Calculated properties

beta-CoO4S; r²SCAN+U; mean spins with what they induce (Co): 3 μB
rhombohedral silver nickel ruthenium oxide (AgNi2RuO6) [R3]; r2SCAN; mean spins with what they induce (Ag): 0.76 μB; mean spins with what they induce (Ru): 1.83 μB